Simulation summary

When Si on the In site complexed with a missing In atom in cubic InP in No. 216 (charge -1, spin 1/2, about C1 symmetry, nucleus: P with 4 In at 2.56 to 2.60 Å, 4.05 Å from the atom with the most spin) is calculated with DD-PBE0 on HSE06 geometries (remark: the isotropic part lacks core polarization), the isotropic ³¹P hyperfine coupling constant is 30.8 MHz and the dipolar ³¹P hyperfine coupling T (A∥ = A_iso + 2T) is 16.2 MHz.